Calculated properties

the reaction chain-C6* → CCCC* + C2* on Mo(321), chain-C6: a chain of bare carbon atoms by rev-vdW-DF2 (remark: further bonds break past the saddle) => dTS(C–C) of the breaking bond 2.00 Å, imaginary frequency of the transition state (magnitude, rigid slab) 337 cm-1, net Bader charge on the adsorbate in the activated complex -3.72 e, ZPE difference between transition state and initial state -0.05 eV
La substituting for Mo in free-standing monolayer 2H-MoS2 by dielectric-dependent range-separated hybrid r2SCAN (remark: such values missed their lab check) => (-/2-) charge transition level above the VBM 2.29 eV, (-/2-) charge transition level below the CBM 0.46 eV, defect level ε(-1/-2) with respect to the vacuum level -4.37 eV
monoclinic zirconium dioxide, Cl–vacancy defect pair (Cl_{O}–Vac_{O}), charge -2, spin 1/2, on the O site with 4 Zr at a mean 2.21 Å and the O site with 3 Zr at a mean 2.09 Å, about C1 symmetry, nucleus: Zr with 7 O at 2.06 to 2.25 Å, 3.44 Å from the atom with the most spin by PBEsol on HSE06 geometries (remark: not checked against measurements) => quadrupolar coupling constant of ⁹¹Zr -26.7 MHz
amorphous Si3N4 with 4.3 NH2 and 4.3 NH per nm², tricarbonyl(trimethylenemethane)ruthenium adsorbed on a full inhibitor layer of benzenethiol (bound by PhSH + NH2* → C6H5S* + NH3; 3.4 per nm²), less one molecule per cell,, 1.16 nm² cell by transition-state theory on optB88-vdW//r2SCAN+rVV10 (remark: not checked against measurements; one patch of a glass that a learned potential made; the slab has a lower form; with estimated vibrations) => log10 of the molecular desorption rate constant in s⁻¹ at 150 °C 10.6, log10 of the molecular desorption rate constant in s⁻¹ at 250 °C 11.9, log10 of the molecular desorption rate constant in s⁻¹ at 350 °C 12.8
platinum silicide [Pnma], interstitial Si (Si_{i}) by PBEsol + dilute-defect thermodynamics (remark: not checked against measurements; the crystal distorts easily, so it may depend on the cell; a host atom left its site as it relaxed) => low-T effective defect formation energy, E_f^eff, for the on-stoichiometry crystal 4.41 eV
wurtzite gallium(III) nitride [P63mc], Zn–vacancy defect pair (Zn_{Ga}–Vac_{N}), charge +2, atom: Ga with 3 N at 1.87 Å, 2.3 Å from the defect by PBEsol ΔSCF on r2SCAN geometries (remark: such values missed their lab check, which had only other elements) => Ga 2p BE shift vs. pristine crystal 1.58 eV
interstitial Ru in amorphous MgSiO3, average of the lowest-energy sites of the cells by r2SCAN+rVV10 on r2SCAN geometries (remark: not checked against measurements; a learned potential made the glass; inside a band) => (4+/3+) charge transition level above the VBM -0.02 eV
clean W(110), reaction C5H7O2* + H2O → Hacac + OH* at a full inhibitor layer of acetylacetone (enol) (bound by Hacac → C5H7O2* + ½ H2; 2.7 per nm²), 1.48 nm² supercell, gas pressure 10 Pa by transition-state theory on r2SCAN+rVV10 (remark: this method missed its lab check on layers' densities and losses) => Arrhenius activation energy of the reaction from the adsorbed state at 250 °C 0.48 eV, log10 A (s⁻¹), reaction from the adsorbed state, 250 °C 12.9, base-10 logarithm of the unimolecular rate constant from the adsorbed state in s⁻¹ at 250 °C 8.3, log10(k_−1/s⁻¹) for the reverse step at 250 °C 12.5, Ea,des of the gaseous product at 250 °C (Arrhenius) 2.34 eV, log10(A_des / s⁻¹) for the gaseous product at 250 °C 20.7